a free-standing (001) film of 6 cation layers cut from tetragonal (P42/nmc) HfO2, indexed on a 3.6 × 3.6 × 5.2 Å cell, with 1 HCl taken up on each face per 25 Å² cell by PBEsol on r2SCAN+rVV10 geometries (remark: not checked against measurements) -> bulk energy difference ΔE, parent phase minus monoclinic (P21/c) phase 134.8 meV per cation
a free-standing (010) film of 2 cation layers cut from polar orthorhombic (Pca21) ZrO2, polar axis c, with 2 × (O replaced by 2 F) on each face per 27 Å² cell by HSE06 on r2SCAN+rVV10 geometries (remark: not checked against measurements) -> bulk energy difference ΔE, parent phase minus monoclinic (P21/c) phase 62.7 meV per cation
unsupported (010) nanosheet comprising 2 cationic layers of orthorhombic Pca21-Hf0.5Zr0.5O2, polar axis along c, alternating Hf and Zr planes, clean surfaces by HSE06 on r2SCAN+rVV10 geometries (remark: not checked against measurements) -> bulk energy difference ΔE, parent phase minus monoclinic (P21/c) phase 66.5 meV per cation